Crystal & Space group & System & Method & Remark & Energy difference ΔE with respect to the R$\bar{3}$ arrangement having 57% dissimilar-atom pairs [meV per atom] \\
\hline
rhombohedral CaRuPb$_2$O$_6$ & #146 & R3 order with 71% unlike pairs & HSE06 & doubtful: it includes the strain energy of another functional's geometry & 39.16 \\